* α-cristobalite SiO2(101) with 4.9 single silanols per nm², O atom (in C3H8O3V; bonded to V; accepting an H bond from O) of the adsorbed product of the step O-VO(OiPr)2* + H2O → O-VO(OH)(OiPr)* + iPrOH (earlier: VO(OiPr)3 binds at O-H and loses OiPr as iPrOH), coverage 0.61 per nm²: r2SCAN+rVV10 (remark: the product may have lower forms) d(O–V) 1.60 Å, acceptor···H separation in the H bond accepted from O–H 1.92 Å, height along the surface normal, measured from the adsorbate-free slab's topmost heavy atom 1.1 Å